Calculated properties

Calculations on mercury substituting for aluminum (Hg_Al) (site 3 of 3) in RuAl₆ (Cmcm) (1 of 24 replaced) with r2SCAN meta-GGA yield an a-axis length of 7.527 angstrom, a b-axis length of 6.573 angstrom, a lattice constant c of 8.920 angstrom, an average nearest-neighbor distance at the 11-coordinate dopant site of 2.895 angstrom and a lattice volume change on a per-atom basis of 1.546 %. With r2SCAN meta-GGA, we obtain for arsenic substituting for antimony (As_Sb) in ordered Ga₀.₅Al₀.₅Sb (I-42d) (1 of 16 replaced) an a-axis length of 6.133 angstrom, a lattice constant c of 12.22 angstrom, an average nearest-neighbor distance at the 4-coordinate dopant site of 2.516 angstrom and a lattice volume change on a per-atom basis of -1.474 %. Calculations on zinc substituting for indium (Zn_In) (site 2 of 3) in ordered Sc₀.₁₂₅In₀.₃₇₅Ga₀.₅N (Pm) (1 of 6 replaced) with r2SCAN meta-GGA yield an a-axis length of 5.807 angstrom, a b-axis length of 3.326 angstrom, a lattice constant c of 10.82 angstrom, an average nearest-neighbor distance at the 4-coordinate dopant site of 2.038 angstrom and a lattice volume change on a per-atom basis of -1.567 %. With DFT (PBEsol), we obtain for platinum substituting for ruthenium (Pt_Ru) in RuSn₂ (I4/mcm) (1 of 8 replaced) an a-axis length of 6.384 angstrom, a lattice constant c of 5.699 angstrom, an average nearest-neighbor distance at the 10-coordinate dopant site of 2.829 angstrom and a lattice volume change on a per-atom basis of 0.668 %. With r2SCAN meta-GGA, we obtain for molybdenum substituting for copper (Mo_Cu) in 3R-CuInO₂ (1 of 7 replaced) an a-axis length of 3.302 angstrom, a lattice constant c of 17.69 angstrom, an average nearest-neighbor distance at the 2-coordinate dopant site of 2.086 angstrom and a lattice volume change on a per-atom basis of 1.215 %. With r2SCAN meta-GGA, we obtain for chlorine substituting for selenium (Cl_Se) (next to 6 Pb) in PbSnSe₂ (R-3m) (1 of 16 replaced) an a-axis length of 4.318 angstrom, an average nearest-neighbor distance at the 6-coordinate dopant site of 3.160 angstrom and a lattice volume change on a per-atom basis of 0.419 %. Calculations on niobium substituting for indium (Nb_In) in zinc blende InAs (x_Nb = 12.5%) with r2SCAN meta-GGA yield an a-axis length of 6.093 angstrom, an average nearest-neighbor distance at the 4-coordinate dopant site of 2.578 angstrom and a lattice volume change on a per-atom basis of -0.744 %. Calculations on cerium substituting for niobium (Ce_Nb) in palmierite-type Ba₃Nb₂O₈ (1 of 4 replaced) with DFT (PBEsol) yield an a-axis length of 6.052 angstrom, a lattice constant c of 21.41 angstrom, an average nearest-neighbor distance at the 4-coordinate dopant site of 2.041 angstrom and a lattice volume change on a per-atom basis of 2.525 %. Calculations on LiGa₂₃Ge₃ (C2) with DFT (PBEsol) yield an a-axis length of 8.232 angstrom, a b-axis length of 15.62 angstrom and a lattice constant c of 8.330 angstrom. With r2SCAN meta-GGA, we obtain for palladium substituting for ruthenium (Pd_Ru) (site 3 of 7) in Ru₇Ir₅ (P3m1) (x_Pd = 14.3%) an a-axis length of 2.721 angstrom, a lattice constant c of 26.06 angstrom, an average nearest-neighbor distance at the 12-coordinate dopant site of 2.743 angstrom and a lattice volume change on a per-atom basis of 0.867 %. With DFT (PBEsol), we obtain for thallium substituting for cadmium (Tl_Cd) in rhombohedral UCdO₄ (1 of 4 replaced) an a-axis length of 3.802 angstrom, a lattice constant c of 18.25 angstrom, an average nearest-neighbor distance at the 8-coordinate dopant site of 2.503 angstrom and a lattice volume change on a per-atom basis of 2.276 %. With r2SCAN meta-GGA, we obtain for cobalt substituting for copper (Co_Cu) (next to 8 Al and 3 Ni) in Ni₂Cu₄Al₉ (P-3m1) (1 of 12 replaced) an a-axis length of 4.078 angstrom, a lattice constant c of 14.69 angstrom, an average nearest-neighbor distance at the 11-coordinate dopant site of 2.531 angstrom and a lattice volume change on a per-atom basis of -0.512 %. Calculations on BaSc2O4 (Cmcm) with r2SCAN meta-GGA yield an a-axis length of 3.250 angstrom, a b-axis length of 10.64 angstrom and a lattice constant c of 10.92 angstrom. Calculations on Ga2AlP2Sb (Cm) with HSE06 hybrid DFT yield an a-axis length of 13.31 angstrom, a b-axis length of 4.019 angstrom, a lattice constant c of 5.677 angstrom, a theoretical density of 4.228 g/cm3, a mean nearest-neighbor separation of 2.408 angstrom and a β (conventional cell) of 115.1 °. Calculations on germanium substituting for nickel (Ge_Ni) (site 1 of 3) in MgNi₂O₄ (C2/m) (1 of 8 replaced) with r2SCAN meta-GGA yield an a-axis length of 10.11 angstrom, a b-axis length of 5.801 angstrom, a lattice constant c of 5.822 angstrom, an average nearest-neighbor distance at the 6-coordinate dopant site of 1.899 angstrom and a lattice volume change on a per-atom basis of 1.044 %. With r2SCAN meta-GGA, we obtain for HfV₃In₂C₂ (P3m1) an a-axis length of 3.089 angstrom and a lattice constant c of 13.86 angstrom. With r2SCAN meta-GGA, we obtain for arsenic substituting for phosphorus (As_P) (site 1 of 8) in ordered Ga₁.₅Al₁.₅BP₄ (R3m) (1 of 24 replaced) an a-axis length of 3.717 angstrom, a lattice constant c of 73.50 angstrom, a d_avg (doped site to nearest atom) of 2.041 angstrom and a lattice volume change on a per-atom basis of 0.454 %. With r2SCAN meta-GGA, we obtain for ordered In₀.₅Ga₀.₅P₀.₂₅As₀.₇₅ (Pm) an a-axis length of 5.816 angstrom, a b-axis length of 4.111 angstrom and a lattice constant c of 8.287 angstrom. Calculations on oxygen substituting for nitrogen (O_N) (site 7 of 7) in Hf₄Ti₃N₇ (R3m) (x_O = 14.3%) with r2SCAN meta-GGA yield an a-axis length of 3.123 angstrom, a lattice constant c of 53.52 angstrom, an average nearest-neighbor distance at the 6-coordinate dopant site of 2.265 angstrom and a lattice volume change on a per-atom basis of 0.230 %. Calculations on Zr₃CoSi₂ (Pnma) with r2SCAN meta-GGA yield an a-axis length of 10.57 angstrom, a b-axis length of 3.854 angstrom, a lattice constant c of 10.44 angstrom, a theoretical density of 6.071 g/cm3, a mean nearest-neighbor separation of 2.488 angstrom and a shortest nearest-neighbor distance of 2.312 angstrom. With r2SCAN meta-GGA, we obtain for Sc₈Si (I4/mmm) an a-axis length of 9.874 angstrom, a lattice constant c of 4.201 angstrom, a theoretical density of 3.143 g/cm3, a mean nearest-neighbor separation of 3.075 angstrom and an average bond length from Sc to its 12 closest atoms of 3.199 angstrom. Calculations on nitrogen substituting for oxygen (N_O) (site 4 of 6) in MgO (P3m1) (1 of 24 replaced) with r2SCAN meta-GGA yield an a-axis length of 3.273 angstrom, a lattice constant c of 15.43 angstrom, an average nearest-neighbor distance at the 4-coordinate dopant site of 2.038 angstrom and a lattice volume change on a per-atom basis of 0.636 %. With r2SCAN meta-GGA, we obtain for Nb₁₇FeS₁₈ (R3m) an a-axis length of 9.871 angstrom and a lattice constant c of 19.93 angstrom. Calculations on MgAu₁₄Al (P4/mmm) with r2SCAN meta-GGA yield an a-axis length of 5.800 angstrom and a lattice constant c of 8.213 angstrom.